Computed values

strontium protactinium oxide (Sr2PaO4) in Pbam by r2SCAN+rVV10 -> ΔE_f -3.43 eV per atom
magnesium titanium nitride (MgTi4N5) in Immm by r²SCAN -> ΔE_f -1.80 eV per atom